Simulation summary

Crystal, Symmetry, System, Theory, Remark, Substitutional energy [eV]
MgY2Ag5, I4/mmm, "La substituting for Y, 1 in 8", DFT-PBEsol, -, 0.43
ZrRhSn, P-62c, "Bi(Sn) center, sublattice concentration 1/12", DFT-r2SCAN, -, 0.88
tetragonal diplatinum silicide, -, "Li(Pt) center, sublattice concentration 1/32", DFT-r2SCAN, -, 0.68
GaAl2P3, P31m, "Sn(Ga) center, sublattice concentration 1/6", DFT-HSE06, doubtful: it includes the strain energy of another functional's geometry, 2.12
Ba3Au2Zn2P4, P-3m1, "Cu(Zn) center, sublattice concentration 1/8", DFT-HSE06, -, 0.47
LuO2, C2/m, "Sc substituting for Lu, 1 in 8", optB88-vdW, doubtful: it includes the strain energy of another functional's geometry, 0.08
Y3Sc5N8, C2/m, "As(N) center (site 1 of 4), sublattice concentration 1/16", DFT-PBEsol, -, 3.86
InSbSe3, -, "Ti(In) center in a sheet, sublattice concentration 1/4", DFT-r2SCAN, -, -1.27